DFT results

Q: What does PBEsol on HSE06 geometries give for Ti_i in β-Si3N4 (space group P63/m) (charge +2, spin 1, about S6 symmetry, nucleus: N with 3 Si at 1.77 to 1.78 Å and 1 Ti at 2.39 Å, 2.39 Å from the atom with the most spin, mean of 6 alike)?
A: The isotropic ¹⁴N hyperfine coupling a is -0.51 MHz, the axial ¹⁴N hyperfine coupling b (A∥ = a + 2b) is -0.20 MHz, the quadrupole coupling eQVzz/h of ¹⁴N is -1.22 MHz and the net spin on the atom (in its Voronoi cell) is 0.013 electrons.

Q: What does HSE06 give for Ga on N's site in wurtzite GaN (space group P63mc) (charge +2, spin 1, about C3v symmetry, nucleus: N with 4 Ga at 1.91 to 1.96 Å, 3.28 Å from the atom with the most spin, mean of 6 alike)?
A: The isotropic ¹⁴N hyperfine coupling a is 7.37 MHz, the axial ¹⁴N hyperfine coupling b (A∥ = a + 2b) is 1.97 MHz, the quadrupole coupling eQVzz/h of ¹⁴N is 0.51 MHz, the field-gradient asymmetry η is 0.25, the net spin on the atom (in its Voronoi cell) is 0.076 electrons and the net s spin on the atom (in its PAW sphere) is 0.006 electrons.